r2SCAN-D4//ωB97X-D3(BJ) predicts that gaseous Hf(NCO)4 (name: tetrakis(isocyanato)hafnium) (remark: not checked against measurements) has a vertical ionization potential of 10.09 eV, an adiabatic ionization energy (AIE) of 10.32 eV, an EA_v of 0.77 eV, an adiabatic electron affinity (AEA) of 1.20 eV and an anion vertical electron detachment energy (VEDE) of 2.60 eV.
ωB97X-D3(BJ) gives the reactant adduct in the vapor-phase protolysis step CuCl + N2H4 → Cu(NH2NH) + HCl (singlet) a r(Cu–Cl) of the scissile bond of 2.09 angstrom, a Mayer bond order of the Cu–Cl bond broken in the reaction of 0.97, a r(H–N) of the scissile bond of 1.02 angstrom, a Mayer bond order of the H–N bond broken in the reaction of 0.96, a d(Cu–N) for the bond formed by the reaction of 1.96 angstrom and a Mayer bond order of the Cu–N bond formed in the reaction of 0.53.
r2SCAN+rVV10//rev-vdW-DF2 gives the reaction H2* + Br* → HBr* + H* on N/Ti-terminated TiN(100) (remark: the same calculation in rev-vdW-DF2 missed its lab check; freeing the products takes more than this barrier; a reactant or product has no intact minimum) an activation barrier from reactants adsorbed at infinite separation of 1.98 eV.
B2GP-PLYP-D3(BJ)//ωB97X-D3(BJ) gives the gas-phase dissociative electron attachment e⁻ + Hf(tBu)(OMe)3 → Hf(OMe)3 + tBu⁻ (remark: not checked against measurements) a reaction threshold energy from thermochemistry at 0 K of 3.10 eV.
RPBE on r2SCAN+rVV10 geometries predicts that one Hf atom on free-standing monolayer 1T-SnS2 with two S vacancies, one in each face and as close as they can be (remark: the same calculation in r2SCAN+rVV10 missed its lab check) has a relative energy of the permeation transition state (reference: isolated atom) of -5.43 eV and a transition-state energy for passing through the sheet, relative to an adatom on the pristine sheet of 0.56 eV.
transition-state theory on optB88-vdW//r2SCAN+rVV10 gives the reaction N-H* + HfCp(NMe2)3 → N-Hf(C5H5)(NMe2)2* + HNMe2 (HfCp(NMe2)3 = (cyclopentadienyl)tris(dimethylamido)hafnium) at a full inhibitor layer of acetylacetone (enol) (bound by Hacac + NH2* → C5H7O2* + NH3; 3.4 per nm²) on a-Si3N4 surface bearing 4.3 NH2 groups and 4.3 NH groups per nm² (1.16 nm² cell, gas at 10 Pa) (remark: not checked against measurements; from a constrained structure, not a true saddle; its edge-sharing tetrahedra may be unusually reactive; one patch of a glass that a learned potential made; the slab has a lower form; with estimated vibrations) a decadic logarithm of the rate coefficient in s⁻¹ for reaction out of the adsorbed state at 250 °C of -62.9.
PBEsol on HSE06 geometries gives Ga on Si's site next to In on Si's site in diamond cubic Si (Fd-3m) (charge -1, spin 1/2, about C3v symmetry, nucleus: Si with 4 Si at 2.35 to 2.36 Å, 7.94 Å from the atom with the most spin, mean of 3 alike) a Voronoi spin population of the atom of 0.012 electrons.
LDA gives wurtzite GaN with Sc on 25% of the cation sites ((0001) film at +1% biaxial strain, one quasi-random Ga36Sc12N48 cell) (remark: not checked against measurements) an ε⊥(0) relative to c at fixed strain of 10.89 and a static dielectric constant along c at fixed strain of 13.43.